crystal  symmetry  theory  conduction-band effective mass [m0]
tetragonal TaRhSr2O6  I4/m  DFT (r2SCAN)  0.48
monoclinic MnZnKCl5  C2/c  r2SCAN+U+rVV10  0.55
rhombohedral Tb3PmNa4Te8  R-3m  r2SCAN+rVV10  0.47
TiCl3  P-1  r2SCAN+U+rVV10  14.00
tetragonal ordered Ta0.5Nb0.5O2  I41md  DFT (r2SCAN)  1.50
Na2AgCdCl5  Cmc21  r2SCAN+rVV10  0.40
KAcPo2  R-3m  r2SCAN+rVV10  0.47
ScSbO4  C2/c  DFT (r2SCAN)  0.49
orthorhombic Fe3MnO5  Cmcm  r2SCAN+U  9.90
orthorhombic TiSrH5  Pnma  DFT (r2SCAN)  6.50
hexagonal PdBaO3  P63/mmc  DFT (r2SCAN)  1.30
orthorhombic AuRb3I2  Immm  r2SCAN+rVV10  1.10
orthorhombic PdCsH  Cmcm  r2SCAN+rVV10  0.82
triclinic MoInMg2O6  P1  r2SCAN+U  1.60
triclinic GaIF  P-1  r2SCAN+rVV10  0.43
triclinic NH4V3O7  P-1  r2SCAN+U+rVV10  7.30
monoclinic PtSeS  C2/m  r2SCAN+rVV10  0.46
C12H13NO5  P-1  r2SCAN+rVV10  5.10
tetragonal ordered Ba0.5Sr0.5MoO4  I-4m2  DFT (r2SCAN)  1.30
CaSn4Te5  Immm  r2SCAN+rVV10  0.14
HgCd3Te4  P-4m2  r2SCAN+rVV10  0.07
PbNp2O8  C2/m  DFT (r2SCAN)  27.00
KPbHF6  P1  DFT (r2SCAN)  1.10
orthorhombic RhGaCa2O5  Cmc21  DFT (r2SCAN)  1.10
BaYZn3CoO7  Cmc21  r2SCAN+U  11.00
monoclinic In2Te2Se  Cc  r2SCAN+rVV10  0.16
LaGdO2Cl2  P4mm  DFT (r2SCAN)  42.00
hexagonal NaPuO5C  P63/mmc  DFT (r2SCAN)  9.60
triclinic C14H17N3S  P-1  r2SCAN+rVV10  4.80
Y2MgVO6  P21/c  r2SCAN+U  23.00
Cs4Mg3H10  Cmce  DFT (r2SCAN)  0.60
tetragonal CdCu2SrF8  I-4  DFT (r2SCAN)  15.00